Calculations on a Ga atom (bonded to 5 O; 3.64 Å from the defect) at an O vacancy with one H 2.9 Å away (charge -1; as H on metal; the missing O was bonded to 1 In and 2 Ga; the metals nearest to the vacant site are Ga at 1.4 Å, Ga at 1.6 Å, In at 2.2 Å, Ga at 2.8 Å and Ga at 3.5 Å) in amorphous In-Ga-Zn oxide (In:Ga:Zn = 2:3:1) with r2SCAN (remark: not checked against measurements; a learned potential made the glass; metals trap two of the electrons, and in HSE06 such forms are almost never as stable as charge +1; without the cell's charged background, about 0.2 eV higher per unit of positive charge; with the core hole its sign may differ) yield a Ga 1s XPS binding energy shift (initial-state approximation) referenced to the mean of all Ga sites in the defect-free film of -0.51 eV and a ΔEB(Ga 1s, initial state) with respect to the same site in the defect-free cell of 0.02 eV.

With r2SCAN, we obtain for a Ga atom (bonded to 5 O; to 4 O without the defect; 3.11 Å from the defect) at interstitial H (charge -1; as a hydroxyl; nearest metals Ga at 2.3 Å, Ga at 2.3 Å, Zn at 2.8 Å, Zn at 3.0 Å and In at 3.0 Å) in amorphous indium gallium zinc oxide with an atomic ratio of In:Ga:Zn = 1:2:1 (remark: not checked against measurements; a learned potential made the glass; metals trap two of the electrons, and in HSE06 such forms are almost never as stable as charge +1; includes a lasting rearrangement of the glass; without the cell's charged background, about 0.2 eV higher per unit of positive charge; with the core hole its sign may differ) a Ga 1s XPS binding energy shift (initial-state approximation) referenced to the mean of all Ga sites in the defect-free film of -0.04 eV and a ΔEB(Ga 1s, initial state) with respect to the same site in the defect-free cell of -0.20 eV.

Calculations on a Ga atom (bonded to 5 O; 3.32 Å from the defect) at interstitial H (charge -1; as H on metal; nearest metals Ga at 1.5 Å, Ga at 2.5 Å, Ga at 2.8 Å, Ga at 2.9 Å and Ga at 2.9 Å) in a-Ga-Zn-O (cation ratio Ga:Zn = 5:1) with r2SCAN (remark: not checked against measurements; a learned potential made the glass; usually not the lowest form at this charge; includes a lasting rearrangement of the glass; without the cell's charged background, about 0.2 eV higher per unit of positive charge; with the core hole its sign may differ) yield a Ga 1s XPS binding energy shift (initial-state approximation) referenced to the mean of all Ga sites in the defect-free film of -0.08 eV and a ΔEB(Ga 1s, initial state) with respect to the same site in the defect-free cell of -0.17 eV.

With r2SCAN, we obtain for a Ga atom (bonded to 4 O; 2.80 Å from the defect) at interstitial H (charge -1; as a hydroxyl; nearest metals Ga at 2.4 Å, Ga at 2.5 Å, Zn at 2.8 Å, Ga at 2.8 Å and Zn at 3.3 Å) in a-Ga-Zn-O (cation ratio Ga:Zn = 1:2) (remark: not checked against measurements; a learned potential made the glass; it may ionize in a larger cell; metals trap two of the electrons, and in HSE06 such forms are almost never as stable as charge +1; includes a lasting rearrangement of the glass; without the cell's charged background, about 0.2 eV higher per unit of positive charge; with the core hole its sign may differ) a Ga 1s XPS binding energy shift (initial-state approximation) referenced to the mean of all Ga sites in the defect-free film of -0.11 eV and a ΔEB(Ga 1s, initial state) with respect to the same site in the defect-free cell of 0.16 eV.

Calculations on a Ga atom (bonded to 4 O; 2.38 Å from the defect) at interstitial H (charge -1; as H on metal; nearest metals Ga at 1.7 Å, Zn at 1.7 Å, Ga at 2.4 Å, In at 2.9 Å and In at 2.9 Å) in amorphous indium gallium zinc oxide with an atomic ratio of In:Ga:Zn = 3:2:1 with r2SCAN (remark: not checked against measurements; a learned potential made the glass; usually not the lowest form at this charge; without the cell's charged background, about 0.2 eV higher per unit of positive charge; with the core hole its sign may differ) yield a Ga 1s XPS binding energy shift (initial-state approximation) referenced to the mean of all Ga sites in the defect-free film of -0.07 eV and a ΔEB(Ga 1s, initial state) with respect to the same site in the defect-free cell of -0.19 eV.

Calculations on a Ga atom (bonded to 5 O; 3.34 Å from the defect) at interstitial H (charge +1; as a hydroxyl; nearest metals Ga at 2.3 Å, Ga at 2.4 Å, Ga at 2.7 Å, Ga at 2.7 Å and Ga at 3.0 Å) in glassy Ga2O3 with r2SCAN (remark: not checked against measurements; a learned potential made the glass; without the cell's charged background, about 0.2 eV higher per unit of positive charge; with the core hole its sign may differ) yield a Ga 1s XPS binding energy shift (initial-state approximation) referenced to the mean of all Ga sites in the defect-free film of -0.14 eV and a ΔEB(Ga 1s, initial state) with respect to the same site in the defect-free cell of 0.07 eV.

With r2SCAN, we obtain for a Ga atom (bonded to 4 O; 2.64 Å from the defect) at interstitial H (charge -1; as a hydroxyl; nearest metals Ga at 2.5 Å, Ga at 2.5 Å, Ga at 2.5 Å, Ga at 2.6 Å and In at 2.8 Å) in a-In-Ga-O (cation ratio In:Ga = 1:2) (remark: not checked against measurements; a learned potential made the glass; metals trap two of the electrons, and in HSE06 such forms are almost never as stable as charge +1; includes a lasting rearrangement of the glass; without the cell's charged background, about 0.2 eV higher per unit of positive charge; with the core hole its sign may differ) a Ga 1s XPS binding energy shift (initial-state approximation) referenced to the mean of all Ga sites in the defect-free film of 0.28 eV and a ΔEB(Ga 1s, initial state) with respect to the same site in the defect-free cell of 0.17 eV.

With r2SCAN, we obtain for a Ga atom (bonded to 5 O; to 4 O without the defect; 2.55 Å from the defect) at an O vacancy holding two H (charge 0; as two H on metals; the missing O was bonded to 1 In, 1 Ga and 1 Zn; nearest metals Ga at 1.7 Å, Zn at 2.1 Å, In at 2.2 Å, Zn at 3.4 Å and Ga at 3.5 Å) in amorphous In-Ga-Zn oxide (In:Ga:Zn = 2:1:2) (remark: not checked against measurements; a learned potential made the glass; with the core hole its sign may differ) a Ga 1s XPS binding energy shift (initial-state approximation) referenced to the mean of all Ga sites in the defect-free film of 0.11 eV and a ΔEB(Ga 1s, initial state) with respect to the same site in the defect-free cell of -0.20 eV.

Calculations on a Ga atom (bonded to 5 O; 3.44 Å from the defect) at interstitial H (charge -1; as H on metal; nearest metals Ga at 1.6 Å, In at 2.0 Å, In at 3.3 Å, Ga at 3.4 Å and Ga at 3.5 Å) in amorphous In-Ga oxide (In:Ga = 1:5) with r2SCAN (remark: not checked against measurements; a learned potential made the glass; usually not the lowest form at this charge; without the cell's charged background, about 0.2 eV higher per unit of positive charge; with the core hole its sign may differ) yield a Ga 1s XPS binding energy shift (initial-state approximation) referenced to the mean of all Ga sites in the defect-free film of -0.39 eV and a ΔEB(Ga 1s, initial state) with respect to the same site in the defect-free cell of -0.01 eV.

With r2SCAN, we obtain for a Ga atom (bonded to 4 O; 2.97 Å from the defect) at an O vacancy holding two H (charge 0; as two H on metals; the missing O was bonded to 4 In; nearest metals In at 2.2 Å, In at 2.2 Å, In at 2.3 Å, In at 2.4 Å and Ga at 3.7 Å) in a-In-Ga-O (cation ratio In:Ga = 2:1) (remark: not checked against measurements; a learned potential made the glass; with the core hole its sign may differ) a Ga 1s XPS binding energy shift (initial-state approximation) referenced to the mean of all Ga sites in the defect-free film of -0.24 eV and a ΔEB(Ga 1s, initial state) with respect to the same site in the defect-free cell of 0.07 eV.

Calculations on a Ga atom (bonded to 4 O; 3.59 Å from the defect) at an O vacancy (charge +2; the missing O was bonded to 1 In, 1 Ga and 2 Zn; nearest metals Zn at 2.2 Å, Zn at 2.4 Å, Ga at 2.5 Å, In at 2.6 Å and Ga at 3.5 Å) in glassy InGaZnO4 with r2SCAN (remark: not checked against measurements; a learned potential made the glass; without the cell's charged background, about 0.2 eV higher per unit of positive charge; with the core hole its sign may differ) yield a Ga 1s XPS binding energy shift (initial-state approximation) referenced to the mean of all Ga sites in the defect-free film of 0.14 eV and a ΔEB(Ga 1s, initial state) with respect to the same site in the defect-free cell of 0.03 eV.

With r2SCAN, we obtain for a Ga atom (bonded to 4 O; to 5 O without the defect; 2.50 Å from the defect) at an O vacancy with one H 2.3 Å away (charge -1; as H on metal; the missing O was bonded to 2 Ga and 1 Zn; the metals nearest to the vacant site are Zn at 1.2 Å, Ga at 1.7 Å, Ga at 2.5 Å, Ga at 3.0 Å and Ga at 3.1 Å) in amorphous Ga-Zn oxide (Ga:Zn = 2:1) (remark: not checked against measurements; a learned potential made the glass; metals trap two of the electrons; without the cell's charged background, about 0.2 eV higher per unit of positive charge; with the core hole its sign may differ) a Ga 1s XPS binding energy shift (initial-state approximation) referenced to the mean of all Ga sites in the defect-free film of 0.38 eV and a ΔEB(Ga 1s, initial state) with respect to the same site in the defect-free cell of 0.12 eV.

With r2SCAN, we obtain for a Ga atom (bonded to 4 O; to 5 O without the defect; 3.56 Å from the defect) at an O vacancy holding one H (charge -1; as H on metal; the missing O was bonded to 2 Ga and 1 Zn; nearest metals Ga at 1.3 Å, Ga at 1.7 Å, Zn at 2.1 Å, Ga at 3.0 Å and Ga at 3.5 Å) in amorphous indium gallium zinc oxide with an atomic ratio of In:Ga:Zn = 1:4:1 (remark: not checked against measurements; a learned potential made the glass; metals trap two of the electrons, and in HSE06 such forms are almost never as stable as charge +1; without the cell's charged background, about 0.2 eV higher per unit of positive charge; with the core hole its sign may differ) a Ga 1s XPS binding energy shift (initial-state approximation) referenced to the mean of all Ga sites in the defect-free film of 0.32 eV and a ΔEB(Ga 1s, initial state) with respect to the same site in the defect-free cell of -0.20 eV.

With r2SCAN, we obtain for a Ga atom (bonded to 4 O; 3.73 Å from the defect) at an O vacancy (charge 0; the missing O was bonded to 2 Ga and 1 Zn; nearest metals Ga at 1.5 Å, Ga at 1.5 Å, Zn at 2.0 Å, Ga at 2.9 Å and Zn at 3.5 Å) in amorphous In-Ga-Zn oxide (In:Ga:Zn = 1:3:2) (remark: not checked against measurements; a learned potential made the glass; with the core hole its sign may differ) a Ga 1s XPS binding energy shift (initial-state approximation) referenced to the mean of all Ga sites in the defect-free film of 0.11 eV and a ΔEB(Ga 1s, initial state) with respect to the same site in the defect-free cell of 0.02 eV.

Calculations on a Ga atom (neighbours O at 1.84, 1.89 and 1.90 Å; H at 1.55 Å; nearest metal Ga at 2.90 Å; 1.55 Å from the defect) at an O vacancy holding one H (charge +1; as H on metal; the missing O was bonded to 3 Ga; nearest metals Ga at 1.9 Å, Ga at 2.4 Å, Ga at 2.8 Å, Zn at 2.9 Å and Zn at 3.4 Å) in amorphous Ga-Zn oxide (Ga:Zn = 1:1) with r2SCAN (remark: not checked against measurements; a learned potential made the glass; without the cell's charged background, about 0.2 eV higher per unit of positive charge; with the core hole its sign may differ) yield a Ga 1s XPS binding energy shift (initial-state approximation) referenced to the mean of all Ga sites in the defect-free film of -0.05 eV and a ΔEB(Ga 1s, initial state) with respect to the same site in the defect-free cell of -0.28 eV.

With r2SCAN, we obtain for a Ga atom (bonded to 4 O; to 5 O without the defect; 2.94 Å from the defect) at an O vacancy (charge +2; the missing O was bonded to 1 In and 2 Ga; nearest metals Ga at 1.7 Å, Ga at 1.8 Å, In at 2.1 Å, Ga at 2.9 Å and Ga at 3.2 Å) in a-In-Ga-O (cation ratio In:Ga = 1:1) (remark: not checked against measurements; a learned potential made the glass; includes a lasting rearrangement of the glass; without the cell's charged background, about 0.2 eV higher per unit of positive charge; with the core hole its sign may differ) a Ga 1s XPS binding energy shift (initial-state approximation) referenced to the mean of all Ga sites in the defect-free film of -0.21 eV and a ΔEB(Ga 1s, initial state) with respect to the same site in the defect-free cell of 0.07 eV.